We ran ωB97M-V/SMD//B3LYP-D4 with no outer waters on aqueous [Ti(C2H3O2)2(OH)3]⁻ (distorted octahedral, singlet, ligand bound by 3 carboxyl O; ligand, in any protonation state: acetate) and found that its lowest Wiberg bond order from Ti to the ligand's carboxyl O is 0.30, its highest Wiberg bond order from Ti to the ligand's carboxyl O is 0.38, its lowest Wiberg bond order from Ti to hydroxide is 0.88 and its highest Wiberg bond order from Ti to hydroxide is 1.02.